Simulation summary

Formula & Symmetry & System & Functional & Remark & Surface formation energy [J/m^2] & experimental value \\
\hline
RhCu4Al5(110) surface & P4/m & 13.9 Å thick film & MACE-MPA-0 (machine-learned potential) & - & 1.4 & - \\
Zn3Al & R-3m & (11-20) surface, 4.2 Å film & LDA & doubtful: it includes the strain energy of another functional's geometry & 1.5 & - \\
SrLaCuSe3 & P21/m & (010) surface, 4.1 Å film & SG4 & doubtful: it includes the strain energy of another functional's geometry & 0.5 & - \\
MgYPdAu & F-43m & (110) surface, 7.2 Å film & HSE06 & doubtful: it includes the strain energy of another functional's geometry & 1.0 & - \\
TiGeO4 & P21/c & (001) surface, 9.8 Å film & r2SCAN+rVV10 & doubtful: it includes the strain energy of another functional's geometry & 1.5 & - \\
Tl2MnSnTe4 & I-42m & (100) surface, 12.6 Å film & HSE06 & not the ground state & 0.1 & - \\
In2GeSTe2(110) surface & I4mm & 11.8 Å thick film & r2SCAN+SOC & doubtful: it includes the strain energy of another functional's geometry & 0.1 & - \\
SnSi8C(010) surface & Cm & 5.6 Å thick film & PET-MAD-S 1.6 (machine-learned potential) & - & 1.3 & - \\
InAs(001) surface & P42/mnm & 4.3 Å thick film & MACE-MPA-0 (machine-learned potential) & - & 0.4 & InAs (F-43m): surface energy 0.43 J/m² (single crystal, (110) face, indentation) \\
Mg4PtCu(100) surface & I422 & 9.6 Å thick film & r2SCAN & - & 1.2 & - \\
L21 YCu2In(110) surface & - & 9.2 Å thick film & PET-OMat-S (machine-learned potential) & - & 1.1 & - \\
CoPtCu2(100) surface & I-4m2 & 3.7 Å thick film & MACE-MPA-0 (machine-learned potential) & - & 1.6 & - \\
ScSbTe3(010) surface & Pnma & 8.4 Å thick film & r2SCAN & - & 0.3 & - \\
ZrNbNiSi2 & C2/m & (100) surface, 8.7 Å film & PET-OMat-S (machine-learned potential) & - & 2.4 & - \\
BaSr2O3 & Immm & (100) surface, 3.7 Å film & PBEsol & - & 0.8 & - \\
Hf3Ir3GaGe2 & P-62m & (10-10) surface, 22.5 Å film & r2SCAN & - & 2.6 & - \\
Zr2NiS4(010) surface & Cm & 5.5 Å thick film & r2SCAN+rVV10 & - & 1.2 & - \\
BaZn2AlGe(100) surface & I4mm & 11.1 Å thick film & HISS+SOC & doubtful: it includes the strain energy of another functional's geometry & 0.8 & - \\
Pt3GeBi5(10-10) surface & P31m & 11.4 Å thick film & PET-OMAD-S (machine-learned potential) & - & 0.7 & - \\
MgTi2C(11-20) surface & R3m & 4.6 Å thick film & LDA & doubtful: it includes the strain energy of another functional's geometry & 2.3 & - \\
Cs2SnCl4Br2(100) surface & I4/mmm & 15.0 Å thick film & HSE06 & - & 0.1 & - \\
Pt7Ag2 & P-31m & (0001) surface, 20.7 Å film & PBEsol & - & 1.6 & - \\
α-V2O5(100) surface & Pmmn & 5.3 Å thick film & LDA & doubtful: it includes the strain energy of another functional's geometry & 0.5 & - \\
MgLaIrSi2 & I-4m2 & (100) surface, 8.2 Å film & PBEsol & - & 1.5 & - \\
Y2Te3(001) surface & Fddd & 19.3 Å thick film & r2SCAN & - & 0.4 & - \\
WMo2Ru3(11-20) surface & P-6m2 & 4.1 Å thick film & GAM & doubtful: it includes the strain energy of another functional's geometry & 3.1 & - \\
Mg6IrPd2 & P-3m1 & (0001) surface, 8.5 Å film & HSE06 & doubtful: it includes the strain energy of another functional's geometry & 1.0 & - \\
BaCo2Ga5(010) surface & Immm & 13.7 Å thick film & PET-OMat-S (machine-learned potential) & - & 0.8 & - \\
PdNiSn4(010) surface & P21/c & 13.9 Å thick film & r2SCAN+rVV10 & doubtful: it includes the strain energy of another functional's geometry & 0.9 & - \\
La2Pd2Cu(100) surface & Immm & 6.8 Å thick film & PBEsol & - & 1.2 & - \\
AcZnAsO(100) surface & P4/nmm & 4.1 Å thick film & r2SCAN & - & 0.8 & - \\
Co2Pd3(10-11) surface & R-3m & 9.2 Å thick film & MEAM (force field) & - & 1.9 & - \\